compound, space group, system, experiment, functional, calculated bandgap energy [eV]
Sc4SiO8, #12, -, -, HSE06, 5.32
ScZrF6, #225, -, -, MS0, 0.00
Cu4Zr2Se3S3, #8, -3% (001) biaxial strain, -, MN15, 2.56
BaPdO3, #186, -, -, HSE06, 3.33
Zr3Sn, #194, -, "Zr3Sn (A15, Pm-3n): band gap = 0 eV (a metal, no gap)", r²SCAN, 0.00
Cd3SbBrCl2, #6, -, -, GW (G0W0@r2SCAN), 1.65
Ta3W5, #229, -, -, HSE12, 0.00
TaNiSi, #216, at 20 GPa, -, HSE06, 0.00